Q: What does PBEsol on HSE06 geometries give for Ge on Si's site next to a vacancy of C in 4H-SiC (P63mc) (4H polytype, charge +1, spin 1/2, on the hexagonal site of Si and the quasi-cubic site of C, about Cs symmetry, nucleus: C with 4 Si at 1.86 to 1.89 Å, 1.86 Å from the atom with the most spin, mean of 2 alike)?
A: The isotropic ¹³C hyperfine coupling a is 12.8 MHz, the axial ¹³C hyperfine coupling b (A∥ = a + 2b) is 2.28 MHz and the net spin on the atom (in its Voronoi cell) is 0.025 electrons.